Calculated properties

Rh3Pt5 (I-4m2) | BEEF-vdW | density of states within about 0.2 eV of the Fermi level: 1.972 states/eV per atom
rutile-type iridium oxide, +1.12% [100]/[001] shear strain | DFT-r2SCAN | density of states within about 0.2 eV of the Fermi level: 0.473 states/eV per atom | energy relative to the unstrained cell: 0.483 meV/atom | shear stress: 1.304 GPa
indium trihydride (R$\bar{3}$c), 10 GPa | DFT-PBEsol | density of states within about 0.2 eV of the Fermi level: 0.035 states/eV per atom
VNbTi$_{2}$Si$_{4}$ (Pmmm) | TPSS | density of states within about 0.2 eV of the Fermi level: 0.554 states/eV per atom
copper(I) telluride (Cmcm), (010) biaxial strain, ε = +1% | DFT (LDA) | density of states within about 0.2 eV of the Fermi level: 0.417 states/eV per atom
SnSiTe3 (P-31m), +0.75% biaxial strain in the (0001) plane | DFT-HSE06 | density of states within about 0.2 eV of the Fermi level: 0.331 states/eV per atom
GaZnCu$_{6}$ (P$\bar{6}$m2) | DFT-HSE06 | density of states within about 0.2 eV of the Fermi level: 0.189 states/eV per atom
Pd$_{5}$V (Cmmm) | DFT-PBEsol | density of states within about 0.2 eV of the Fermi level: 1.036 states/eV per atom | spin polarisation near the Fermi level: 25.70 % | largest spin moment on one atom: 0.554 μB
Ni$_{5}$Co (P$\bar{6}$2m) | PBEsol+SOC | density of states within about 0.2 eV of the Fermi level: 1.529 states/eV per atom | largest spin moment on one atom: 1.770 μB | largest orbital moment on one atom, in size: 0.072 μB
A15 Nb3Ge (Pm-3n), -1% biaxial strain in the (111) plane | DFT-HSE06 (remark: doubtful: the cells may differ in a second way, such as a distortion that only some of them made, so their differences needn't come from the stated change) | density of states within about 0.2 eV of the Fermi level: 0.975 states/eV per atom
RuZn (Pm-3m) | MS-PBEl | density of states within about 0.2 eV of the Fermi level: 0.793 states/eV per atom | mean Fermi velocity: 5.202 10⁵ m/s | spin polarisation near the Fermi level: -44.75 % | largest spin moment on one atom: 0.964 μB
Cu3Ti-type SnCu$_{3}$, +4.5% [010]/[100] shear strain | optPBE-vdW | density of states within about 0.2 eV of the Fermi level: 0.275 states/eV per atom | energy relative to the unstrained cell: 4.960 meV/atom | shear stress: 2.274 GPa
PdAg$_{2}$Ba (Cmcm), (100) biaxial strain, ε = +0.8% | SG4 | density of states within about 0.2 eV of the Fermi level: 0.379 states/eV per atom | energy relative to the unstrained cell: 0.363 meV/atom | mean in-plane stress, positive in tension: 0.443 GPa
Fe$_{2}$Ca$_{2}$N$_{3}$ (C2/m), -2.4% strain applied along the [010] axis | DFT-PBEsol | density of states within about 0.2 eV of the Fermi level: 0.592 states/eV per atom | energy relative to the unstrained cell: 3.151 meV/atom | uniaxial stress, positive in tension: -3.410 GPa
Fe$_{3}$As (P6$_{3}$/mmc) | DFT (LDA) | density of states within about 0.2 eV of the Fermi level: 0.976 states/eV per atom | spin polarisation near the Fermi level: -16.30 % | largest spin moment on one atom: 2.277 μB
ScS$_{4}$ (P4/mcc) | WC (remark: doubtful) | density of states within about 0.2 eV of the Fermi level: 0.281 states/eV per atom